Calculated properties

hcp Pt
functional: DFT (r2SCAN)
g(E_F): 1.56 per eV per atom

tetragonal Ca5Zn4Al (P4/mmm)
functional: DFT (r2SCAN)
g(E_F): 0.58 per eV per atom

Y4ZnTe3 (Cmmm)
functional: r2SCAN+rVV10
g(E_F): 0.33 per eV per atom

PtAu6Zn10 (P-31m)
functional: DFT (r2SCAN)
g(E_F): 0.24 per eV per atom

SrLaMg4 (F-43m)
functional: DFT (r2SCAN)
g(E_F): 0.60 per eV per atom

orthorhombic Ti5As2S (Pbam)
functional: DFT (r2SCAN)
g(E_F): 0.45 per eV per atom

tetragonal La2PtGa10 (I4/mmm)
functional: DFT (r2SCAN)
g(E_F): 0.21 per eV per atom

rhombohedral CrSn4Se8 (R-3m)
functional: r2SCAN+rVV10
g(E_F): 0.29 per eV per atom